DFT results

| Crystal | System | Theory | Remark | Nuclear quadrupole coupling constant C_Q of ⁶⁷Zn [MHz] |
|---|---|---|---|---|
| amorphous InGaZnO4 (cooled at 270 K/ps) | Zn atom (bonded to 4 O; 3.09 Å from the defect) at interstitial H (charge -1; as H on metal; nearest metals Ga at 1.7 Å, In at 2.3 Å, Ga at 2.5 Å, Ga at 2.6 Å and Zn at 3.1 Å) | LAK on r²SCAN geometries | such values missed their lab check; a learned potential made the glass; usually not the lowest form at this charge | 29.7 |